Computed values

When Zr(NMe2)4 adsorbed on Si0.5Ge0.5(100), with OH on each dimer's Si and H on its Ge, on alternate sides of the row (coverage 0.82 per nm², reacted: ZrC8H25N4 (with H from the surface, on O)) is calculated with ωB97M-V//r²SCAN+rVV10 (remark: not checked against measurements; one random arrangement of the alloy; other products may be lower), the reactive adsorption energy relative to the gas-phase molecule (negative = exothermic) is -2.59 eV.

When intermetallic LaSn₂ [Cmmm] (relaxed using the r2SCAN functional, a the shortest axis and b the longest) is calculated with HSE06, the G/A (ballistic) across (111) is 0.396 ×10¹⁵ S/m².

When lutetium-doped wurtzite GaN (16.7% of cation sites) ((0001) layer biaxially strained by 0%, one Ga₄₀Lu₈N₄₈ quasirandom cell, no configurational averaging) is calculated with HSE06 on r²SCAN+rVV10 geometries (remark: this method missed its lab check), the computed electronic band gap (counting any defect levels) is 3.26 eV.

We ran PBEsol on polar orthorhombic (Pca21) ZrO2 ((101) film at -1% biaxial strain, single domain, axis 1 the long one and 3 along the polarization as counted from fluorite) (remark: not checked against measurements) and found that its piezoelectric coefficient e33 is -1.71 C/m2, its piezoelectric coefficient e31 is -1.45 C/m2, its piezoelectric coefficient e32 is -1.97 C/m2, its piezoelectric coefficient e15 is -0.25 C/m2 and its piezoelectric coefficient e24 is 0.76 C/m2.

When an ordered monolayer of the carboxylic acid C5H10O2 (R-COOH → RCOO* + ½ H2, R = butyl) on clean tantalum (110) surface (molecules packed at 4.35 per nm², 1 to a cell) is calculated with BEEF-vdW on rev-vdW-DF2 geometries (remark: not checked against measurements; a carboxylate has bent over, and binds through its carbon too), the grafting energy per molecule from the vapour onto the ungrafted surface (favourable when negative) is -2.99 eV.

We ran r2SCAN on nitrogen on a lattice site next to interstitial nitrogen in silicon (charge 0, C2 symmetry, atom: the other of the defect's two N, with 3 Si as neighbours) and found that its on-site IFC along the stiffest principal axis (rest of the lattice fixed) is 26.7 eV/Å², its on-site IFC (intermediate axis, other atoms fixed) is 21.5 eV/Å² and its lowest eigenvalue of the single-atom Hessian (all other atoms frozen) is 4.96 eV/Å².

When an O atom (bonded to 3 In and 1 Ga; 2.25 Å from the defect) at an O vacancy holding two H (charge +2; as one H on metal and a hydroxyl; the missing O was bonded to 2 Ga and 1 Zn; nearest metals Ga at 2.0 Å, Zn at 2.1 Å, Ga at 2.5 Å, Ga at 3.1 Å and In at 3.4 Å) in amorphous InGaZnO₄ is calculated with r2SCAN (remark: such values missed their lab check; a learned potential made the glass), the ¹⁷O QCC (C_Q) is 1.23 MHz and the EFG asymmetry parameter η is 0.55.

We ran rev-vdW-DF2 on the elementary step SiCH₃(ads) + H(ads) → CH₄(ads) + Si(ads) on Ni(111) (remark: this method missed its lab check) and found that its activation energy E_a (reference: reactants adsorbed separately) is 2.21 eV.

We ran ωB97M-V//ωB97X-D3(BJ) on the gas-phase reaction WF6 + SiH3OSiOSiH3 → W(SiF(OSiH3)2)F5 (second reactant: a molecular model of a twofold Si, which is a silylene; surface modeled: silica) (remark: not checked against measurements) and found that its 298 K reaction enthalpy is -131.5 kJ mol⁻¹, its Gibbs free energy of the products relative to the reactants at 100 °C and 1 bar is -70.4 kJ mol⁻¹, its Gibbs free energy of the products relative to the reactants at 200 °C and 1 bar is -52.9 kJ mol⁻¹, its Gibbs free energy of the products relative to the reactants at 300 °C and 1 bar is -35.4 kJ mol⁻¹ and its Gibbs free energy of the products relative to the reactants at 400 °C and 1 bar is -17.9 kJ mol⁻¹.

We ran r²SCAN + T-matrix and Boltzmann transport on N on O's site in MgO [Fm-3m] (charge +1, 2 unpaired electrons, no free-carrier scattering, 1e20 defects/cm³) (remark: this method missed its lab check on dopants that give free carriers; the defect's scattering is probably a little low; leaves out scattering by the defect's spin or reorientation) and found that its κ_ph at room temperature for a 20 nm phonon-boundary scattering length is 16.6 W/m-K, its κ_ph at room temperature for a 100 nm phonon-boundary scattering length is 25.3 W/m-K and its κ_ph at room temperature for a 1000 nm phonon-boundary scattering length is 33.2 W/m-K.

When an intermediate of the gas-phase reaction HN(CH3)2 + Si(OH)3(Si(OH)3) → SiH(OH)3 + Si(OH)3(N(CH3)2) (singlet, whose only reacting bonds are the old H-N and the new Si-N; second reactant: a molecular model of an oxygen vacancy, which is an Si-Si bond; surface modeled: silica) is calculated with ωB97X-D3(BJ), the length of the H–N bond that is cleaved in the reaction is 1.10 Å, the MBO(H–N) for the bond broken during the reaction is 0.64, the Si–Si distance (breaking bond) is 3.51 Å, the breaking Si–Si bond order from Mayer analysis is 0.04, the r(H–Si) for the bond made in the reaction is 2.18 Å and the Mayer bond order of the new H–Si bond made by the reaction is 0.55.

We ran HSE06-D3(BJ)//r²SCAN+rVV10 on the reaction [C11H19O2]* + HfCp(NMe2)3 → NMe2* + [C11H19O2]Hf(C5H5)(NMe2)2* (HfCp(NMe2)3 = (cyclopentadienyl)tris(dimethylamido)hafnium) at a full inhibitor layer of 2,2,6,6-tetramethyl-3,5-heptanedione (enol) (bound by Hthd + OH* → C11H19O2* + H2O; 1.7 per nm²), less one molecule per cell, on amorphous HfO₂ with 6.7 OH/nm² (in-plane cell area 1.19 nm²) (remark: not checked against measurements; a product has no bond to the surface, and might desorb; one patch of a glass that a learned potential made) and found that its energy of the adsorbed products relative to the separated reactants is -0.77 eV.